As2 In4 N1 P1 (Pm) | PET-OMAD-S (machine-learned potential) | min. optical phonon freq. at Γ (imag. as negative): 37.41 cm^-1
As3 In4 P1 (P4̄3m) | PBE+D3(BJ) | min. optical phonon freq. at Γ (imag. as negative): 40.48 cm^-1
1T-palladium ditelluride, [11̄00]–[0001] shear strain: +2.25% | PET-OMAD-S (machine-learned potential) | min. optical phonon freq. at Γ (imag. as negative): 71.00 cm^-1
lanthanum lutetium oxide (P3̄m1) | GGA-PBEsol | min. optical phonon freq. at Γ (imag. as negative): 60.25 cm^-1 | average ε∞: 4.781 | polarization-averaged long-wavelength refractive index: 2.187 | ne − no: -0.032
gallium telluride, sheet, both in-plane lattice constants changed by +0.8% | GGA-PBE | min. optical phonon freq. at Γ (imag. as negative): 43.30 cm^-1
Na2 Nb1 O6 Ta1 (R3̄) | MACE-MPA-0+D3(BJ) (machine-learned potential) | min. optical phonon freq. at Γ (imag. as negative): -108.7 cm^-1
rock-salt calcium sulfide (Fm3̄m), -1.2% (111) biaxial strain | GGA-PBE | min. optical phonon freq. at Γ (imag. as negative): 222.3 cm^-1 | average ε∞: 5.026 | polarization-averaged long-wavelength refractive index: 2.242 | ne − no: 0.009
Br3 Cl3 Cs2 Ti1 (R3m) | GGA-PBEsol | min. optical phonon freq. at Γ (imag. as negative): 39.05 cm^-1 | average ε∞: 3.690